{"compound": "a-InGaZnO4 (cooling rate 270 K/ps)", "system": "Ga atom (bonded to 4 O; 2.80 Å from the defect) at interstitial H (charge -1; as a hydroxyl; nearest metals Ga at 2.5 Å, Ga at 2.6 Å, Zn at 2.6 Å, Ga at 2.8 Å and Zn at 2.9 Å)", "method": "HSE06 on r2SCAN geometries", "remark": "such values missed their lab check; a learned potential made the glass; it may ionize in a larger cell; metals trap two of the electrons, and in HSE06 such forms are almost never as stable as charge +1", "C_Q(⁷¹Ga) [MHz]": -19.0}